Simulation summary

Formula, Symmetry, Case, Functional, Remark, Result
CrCsSb2S7, C2, -, HSE06, -, mean distance from the Sb site to its 4 nearest neighbours 2.344 Å
Na2ZnSnS4 (sodium zinc tin sulfide), I-42m, -, PBEsol, -, hole mass (harmonic mean over directions) 1.550 m_e; median energy of the optical transitions 5.719 eV
BaYCo2O5 (barium yttrium cobalt oxide), P4/mmm, ferromagnetic (001) sheets with alternating magnetization, r2SCAN, doubtful, energy relative to the ferromagnetic start -100.6 meV per Co atom
VCrB2, Amm2, "+2.25% biaxial strain in the (001) plane, other dimensions held", PBEsol, -, "density of states within about 0.2 eV of the Fermi level 0.596 states/eV per atom; mean Fermi velocity 3.329 10⁵ m/s; energy relative to the unstrained cell 18.78 meV/atom; mean in-plane stress, positive in tension 15.05 GPa"
intermetallic ScMo2AlIn3, Cm, -, PET-OMat-S (machine-learned potential), -, formation energy 0.0 eV per atom
Cs2NaCrF6 (cesium sodium chromium fluoride), Fm-3m, -, TPSS, -, magnetic moment 0.3 μB per atom
MnPdSb4 (manganese palladium antimonide), P2/m, uudd state, WC, -, magnetic moment 0.0 μB per atom
intermetallic MnZn2, Pmn2_1, -, PBEsol, -, density of states within about 0.4 eV of the Fermi level 0.653 states/eV per atom; largest spin moment on one atom 2.930 μB